Computed values

We ran PET-MAD (a learned potential) on S diffusing via the Si²⁺-O-Si³⁺ path across bridge 31 (bond angle 153°) in model C of the Si(110)/SiO2 interface strained by -0.1% and found that its hop reaction energy (E_FS − E_IS) is 0.242 eV and its activation barrier E_a for the diffusion jump is 0.242 eV. We ran HSE on B hopping along Si⁰-Si³⁺-O at a rough Si(001)/SiO2 interface (entry 61: Si-Si 2.32 Å, Si-O-Si 171°) and found that its hop reaction energy (E_FS − E_IS) is -0.122 eV and its activation barrier E_a for the diffusion jump is 0.955 eV. We ran PET-MAD (a learned potential) on Ga hopping along Se(for Si⁰)-Si²⁺-O at a Si(001)/SiO2 interface, model B (entry 27: Si-Si 2.36 Å, Si-O-Si 143°) and found that its hop reaction energy (E_FS − E_IS) is 1.37 eV and its activation barrier E_a for the diffusion jump is 1.59 eV. When the Si hop via Si(0)–Si(III)–O at the (110) Si/SiO2 boundary (model D, entry no. 18: r_Si–Si = 2.36 Å, θ_Si–O–Si = 129°) is calculated with PET-MAD (a learned potential), the hop reaction energy (E_FS − E_IS) is 0.543 eV and the activation barrier E_a for the diffusion jump is 1.21 eV. We ran PET-MAD (a learned potential) on the carbon jump from one O-site NH to another via Si⁴⁺, around site 4 (Si-O-Si bond angles 126° and 162°) in model A of the Si(001)/SiO2 interface strained by -1.0% and found that its hop reaction energy (E_FS − E_IS) is -0.458 eV and its activation barrier E_a for the diffusion jump is 3.87 eV. When Ga hopping along Si⁰-Si³⁺-O at a rough Si(001)/SiO2 interface (entry 1: Si-Si 2.35 Å, Si-O-Si 115°) at +0.4% strain is calculated with PET-MAD (a learned potential), the hop reaction energy (E_FS − E_IS) is 1.37 eV and the activation barrier E_a for the diffusion jump is 1.41 eV. We ran PET-MAD (a learned potential) on an elementary carbon diffusion step from O to O past Si⁴⁺ at the interface of SiO2 with (001)-oriented silicon (structural model A, site 28, Si-O-Si bridges of 148° and 148°) and found that its hop reaction energy (E_FS − E_IS) is -0.419 eV and its activation barrier E_a for the diffusion jump is 2.39 eV. We ran PET-MAD (a learned potential) on As migration along the Si⁰–Si³⁺–S path (S substituting for O) at the Si(110)/SiO2 interface (model A, entry 43, Si–Si bond length 2.37 Å, Si–O–Si bond angle 145°) under +5.0% strain and found that its hop reaction energy (E_FS − E_IS) is 1.12 eV and its activation barrier E_a for the diffusion jump is 1.40 eV. When O hopping along Si²⁺-BH(for O)-Si⁴⁺ at a thick Si(001)/SiO2 interface, model F (across 25: Si-O-Si 159°) at +2.5% strain is calculated with HSE, the hop reaction energy (E_FS − E_IS) is -0.286 eV and the activation barrier E_a for the diffusion jump is 3.37 eV. We ran PET-MAD (a learned potential, repeats: 2x2x1) on Li migration along O-Si⁴⁺-N (N substituting for O) in a-SiO2 (model E, site 20, Si-O-Si angles 120° and 127°) and found that its hop reaction energy (E_FS − E_IS) is -0.497 eV and its activation barrier E_a for the diffusion jump is 1.40 eV. We ran PET-MAD (a learned potential) on interfacial Sb hopping in Si(111)/SiO2 (model A, path Si⁰-Si¹⁺-O, entry 40: r(Si-Si) = 2.33 Å, θ(Si-O-Si) = 140°) and found that its hop reaction energy (E_FS − E_IS) is -0.500 eV and its activation barrier E_a for the diffusion jump is 0.949 eV. We ran PET-MAD (a learned potential) on the Si⁴⁺–O–Si⁴⁺ diffusion path of platinum across site 1 (Si–O–Si = 119°) in a-SiO2 structure A and found that its hop reaction energy (E_FS − E_IS) is -0.300 eV and its activation barrier E_a for the diffusion jump is 0.562 eV. We ran PET-MAD (a learned potential) on P hopping along O-Si⁴⁺-O at a Si(111)/SiO2 interface, model A (around 40: Si-O-Si 162° and 120°) and found that its hop reaction energy (E_FS − E_IS) is -0.505 eV and its activation barrier E_a for the diffusion jump is 0.842 eV. We ran PET-MAD (a learned potential) on O hopping along Si³⁺-O-Si⁴⁺ at a thick Si(001)/SiO2 interface, model F (across 7: Si-O-Si 132°) and found that its hop reaction energy (E_FS − E_IS) is 0.000 eV and its activation barrier E_a for the diffusion jump is 0.862 eV. When B hopping along Si²⁺-N(for O)-C(for Si⁴⁺) at a Si(001)/SiO2 interface, model B (across 20: Si-O-Si 149°) is calculated with PET-MAD (a learned potential), the hop reaction energy (E_FS − E_IS) is -0.704 eV and the activation barrier E_a for the diffusion jump is 0 eV. When the Si⁰–Si³⁺–NH migration path of P, with the NH group occupying the O site, for entry 43 (2.37 Å Si–Si bond, 145° Si–O–Si angle) in model A of the Si(110)–SiO2 interface with +6.3% applied strain is calculated with PET-MAD (a learned potential), the hop reaction energy (E_FS − E_IS) is 2.12 eV and the activation barrier E_a for the diffusion jump is 2.59 eV. We ran PET-MAD (a learned potential) on the Li jump along Si(0)-Si(2+)-O in SiO2/Si(001) interface model A (entry 20, Si-Si bond length 2.36 Å, Si-O-Si bond angle 139°) with an applied strain of +8.0% and a net charge of +1 and found that its hop reaction energy (E_FS − E_IS) is -0.675 eV and its activation barrier E_a for the diffusion jump is 0.106 eV. We ran PET-MAD (a learned potential) on Pb migration along the Si¹⁺–Si¹⁺–O path at the Si(110)/SiO2 interface (model D, entry 51, Si–Si distance 2.46 Å, Si–O–Si angle 149°) under +4.0% strain and found that its hop reaction energy (E_FS − E_IS) is -0.428 eV and its activation barrier E_a for the diffusion jump is 0.422 eV. We ran PET-MAD (a learned potential) on the Se jump along the O-Si⁴⁺-O unit at site 21, with Si-O-Si bond angles of 150° and 141°, in model B of the SiO2/Si(001) interface and found that its hop reaction energy (E_FS − E_IS) is -1.02 eV and its activation barrier E_a for the diffusion jump is 0.45 eV. When N diffusing in amorphous SiO2 by the O-Si⁴⁺-O pathway (model B, site 140, Si-O-Si bond angles of 164° and 145°) is calculated with PET-MAD (a learned potential), the hop reaction energy (E_FS − E_IS) is -0.447 eV and the activation barrier E_a for the diffusion jump is 2.57 eV. When P migration along the O–Ge–O path (Ge substituting for Si⁴⁺) at the Si(001)/SiO2 interface (model A, around site 12, Si–O–Si angles of 136° and 139°) is calculated with PET-MAD (a learned potential), the hop reaction energy (E_FS − E_IS) is 0.883 eV and the activation barrier E_a for the diffusion jump is 1.52 eV. When O hopping along Ge(for Si⁴⁺)-CH2(for O)-Si⁴⁺ in amorphous SiO2, model G (across 21: Si-O-Si 130°) is calculated with PET-MAD (a learned potential), the hop reaction energy (E_FS − E_IS) is -0.980 eV and the activation barrier E_a for the diffusion jump is 2.14 eV. When N migration along O-Si⁴⁺-S (S substituting for O) at the Si(111)/SiO2 interface (model A, around site 10, Si-O-Si angles 133° and 122°) is calculated with PET-MAD (a learned potential), the hop reaction energy (E_FS − E_IS) is -1.71 eV and the activation barrier E_a for the diffusion jump is 1.74 eV. We ran HSE06 (CP2K, on relaxed structures) on H hopping along Si¹⁺-O-Si⁴⁺ at a Si(110)/SiO2 interface, model D (across 16: Si-O-Si 140°) and found that its hop reaction energy (E_FS − E_IS) is -0.0649 eV and its activation barrier E_a for the diffusion jump is 1.03 eV.